Calculated properties

the Cu3VTeS3 (10-11) surface (R3m) (outermost layer a half layer of Cu, subsurface 2 S and, on the other side, outermost layer a half layer of Cu, subsurface Te) was studied in r2SCAN meta-GGA, where its average surface energy equals 0.52 J/m², its offset of the empty surface band minimum below the bulk CBM equals 0.32 eV and its isotropic part of the mean tensile surface stress equals 0.1 N/m.